Computed values

lone Co adatom on 3% biaxially compressed Au(111) by RPBE (remark: the same calculation in r2SCAN+rVV10 missed its lab check on metal adatoms) => adatom binding energy relative to the free atom (negative = bound) -2.308 eV
a regular Si-Si bond with added H near the interface of SiO2 on Si0.75Ge0.25(001) strained to Si, 1.6 Å into the Si0.75Ge0.25 from interface 1 by HSE06 (remark: one site in one model; not checked against measurements) => energy change upon passivation, with atoms supplied by or released as H$_2$ molecules and the Fermi energy at the center of the Si$_{0.75}$Ge$_{0.25}$ bandgap (negative when exothermic) 1.17 eV
hydroxylated anatase TiO2(001), with 4.7 terminal OH per nm², reaction OH* + MeSO3H → O3SMe* + H2O (surface group's replacement), 1.28 nm² cell by r²SCAN+rVV10 (remark: not checked against measurements; a higher saddle may lie on the way; the saddle covers only a later part of the step) => E$_a$ from the start of the path 0.16 eV, transition-state energy relative to the separated reactants -1.26 eV, overall activation energy, largest rise from any state to a later one, with desorption included 0.89 eV
oxygen interstitial near the heterointerface of an amorphous La$_2$O$_3$ film on amorphous SiO$_2$, within amorphous La$_2$O$_3$, 1.8 Å off interface 1, attached to 4 La in charge state q = +2, to 4 La in charge state q = -2 by HSE06 (remark: one site in one model; includes a wider rearrangement of the stack; the defect moves or rebonds away from this site; not converged with the cell's size; this method missed its lab check) => E$_t$ − E$_v$ (0/-2), a-La$_2$O$_3$ 1.79 eV, separation between the amorphous La$_2$O$_3$ conduction-band edge and the 0/-2 trap level, E$_C$ − E$_t$ 2.93 eV, E$_t$ − E$_v$ (0/-2), a-SiO$_2$ 3.88 eV, separation between the amorphous SiO$_2$ conduction-band edge and the 0/-2 trap level, E$_C$ − E$_t$ 3.60 eV